First-principles data

At the transition-state theory on optB88-vdW//r²SCAN+rVV10 level, (dimethylamino)trimethylsilane adsorbed on hydroxylated rutile SnO2(110), with 4.7 terminal OH and 4.7 bridging OH per nm² (1.29 nm² cell, gas at 10 Pa) (remark: not checked against measurements; a lower, reacted state exists; sensitive to the slab's thickness) shows a base-10 logarithm of the equilibrium fractional coverage of the intact adsorbate at 250 °C, without reactions of -5.5.
At the HSE06-D3//r²SCAN+rVV10 level, 1-dimethylamino-2-propanol adsorbed on α-cristobalite SiO2(101) with 4.9 single silanols per nm² (coverage 0.61 per nm², intact) (remark: the same calculation in r2SCAN+rVV10 missed its lab check) shows an Ead (negative values indicate attraction to the surface) of -1.22 eV.
According to DFT-r2SCAN, Ni solute at the Σ7(213̄0)[0001] STGB in hcp Ru (substituting on the most compressed Ru site, one solute atom per 0.61 nm²) (remark: this method missed its lab check) has a ΔE_seg (bulk Ru substitutional reference, negative = exothermic segregation) of -0.46 eV.
At the rev-vdW-DF2 level, the reaction Ti(N(CH3)2)2Cl2* + AlI2* → Ti(N(CH3)2)2Cl* + AlClI2* on Al-terminated Al3Ti(110) (remark: further bonds break past the saddle) shows a transition-state Ti–Cl bond length for the bond being broken of 3.41 Å, a d(Cl–Al) at the transition state for the incipient bond of 2.40 Å, an absolute value of the transition-state imaginary frequency, frozen slab of 56 1/cm, a net atomic Bader charges summed over the adsorbate in the transition state of -2.21 e and a zero-point vibrational energy correction to the forward reaction barrier of -0.03 eV.